First-principles data

Compound & System & Method & Remark & Result \\
\hline
reaction SiC* → C* + Si* on Si-terminated C54-TiSi2(111) & - & rev-vdW-DF2 & - & C-Si distance in the transition state (breaking bond) 3.44 Å; magnitude of the transition state's imaginary frequency (rigid slab) 84 cm-1; net Bader charge on the adsorbate in the transition state -2.25 e; zero-point correction to the forward barrier -0.02 eV \\
β-Ga2O3 & vacancy–hydrogen complex (V(Ga)–H(i)), charge -1, spin 1/2, on the Ga site with 4 O at a mean 1.84 Å, about Cs symmetry, nucleus: Ga with 4 O at 1.82 to 1.86 Å, 4.27 Å from the atom with the most spin & PBEsol on HSE06 geometries & the isotropic part lacks core polarization & isotropic ⁶⁹Ga hyperfine coupling a -7.65 MHz; axial ⁶⁹Ga hyperfine coupling b (A∥ = a + 2b) 0.46 MHz \\
amorphous Si3N4, surface groups: 4.3 NH2/nm² + 4.3 NH/nm² & reaction Mo(CO)6 → Mo(CO)5* + CO, 1.16 nm² cell & rev-vdW-DF2//r2SCAN+rVV10 & r2SCAN+rVV10 missed its lab check on barriers; its edge-sharing tetrahedra may be unusually reactive; one patch of a glass that a learned potential made; the slab has a lower form & activation barrier (from the adsorbed state) 1.07 eV; transition-state energy (relative to the separated reactants) 0.66 eV \\
pristine Mo(110) & reaction [C6H5N]H* + SiH2(NEt2)2 → [C6H5N]SiH2(NEt2)* + HNEt2 (SiH2(NEt2)2 = bis(diethylamino)silane) at a full inhibitor layer of aniline (bound by aniline → C6H6N* + ½ H2; 2.6 per nm²), 1.54 nm² cell & rev-vdW-DF2//r2SCAN+rVV10 & not checked against measurements; an unconfirmed saddle & transition-state energy (relative to the separated reactants) 0.92 eV; activation barrier (from the adsorbed state) 1.60 eV \\
interstitial-type H defect near the boundary of non-crystalline HfO2 on non-crystalline SiO2 & 0.8 Å into the amorphous SiO2 from interface 1, bonded to 1 O at charge +1, bonded to 1 Hf at charge -1 & HISS & one site in one model; includes a wider rearrangement of the stack; the H stays a proton, with its electrons on the stack's own atoms; not converged with the cell's size; the same calculation in HSE06 missed its lab check & effective correlation energy U (charge 0) -2.73 eV \\
amorphous InGaZnO4 of low density (5.53 g/cm³) & O atom (neighbours Ga at 1.83 Å (which has 4 O), In at 2.03 Å (6 O), In at 2.13 Å (5 O); 3.92 Å from the defect) at interstitial H (charge -1; as H on metal; nearest metals Ga at 1.5 Å, Ga at 2.5 Å, Ga at 2.6 Å, Zn at 3.2 Å and Ga at 3.4 Å) & HSE06 ΔSCF on r2SCAN geometries & not checked against measurements; a learned potential made the glass; usually not the lowest form at this charge; includes a lasting rearrangement of the glass; without the cell's charged background, about 0.2 eV higher per unit of positive charge & core-level O 1s binding-energy shift (relative to its element's mean in the defect-free film) -0.28 eV \\
an O vacancy near the interface of amorphous Al2O3 on β-Ga2O3(-201) & 3.1 Å into the amorphous Al2O3 from interface 1, total charge 0, reaction: the O vacancy + H2 → 2 H on its cations & HSE & one path at one site in one model; not checked against measurements & energy of the final state relative to the neutral site alone and H2 in the gas -0.76 eV \\
clean 2×1-reconstructed Si(001) surface with one Ga atom at the nearest like surface site to which the reaction site is not bonded & reaction GeH4(g) → GeH3* + H* (dissociative adsorption) at the two atoms of one dimer (bare Si and bare Si), 2.36 nm² cell & transition-state theory on HSE06-D3(BJ)//r2SCAN+rVV10 & r2SCAN+rVV10 missed its lab check on barriers & log10 of the rate of crossing the barrier in s⁻¹ (from the gas at 1 Torr, per free site, 400 °C) 3.4; log10 of the rate of crossing the barrier in s⁻¹ (from the gas at 1 Torr, per free site, 600 °C) 3.3; log10 of the rate of crossing the barrier in s⁻¹ (from the gas at 1 Torr, per free site, 800 °C) 3.3; log10 of the rate of crossing the barrier in s⁻¹ (from the gas at 1 Torr, per free site, 1000 °C) 3.4; log10 of the rate constant of crossing the barrier in s⁻¹ (from the adsorbed state, 400 °C) 8.5; log10 of the rate constant of crossing the barrier in s⁻¹ (from the adsorbed state, 600 °C) 9.2 \\